DFT results

compound; symmetry; method; volume per atom [Å³ per atom]
BiAl2O5; P2_1, no. 4; r2SCAN+rVV10; 13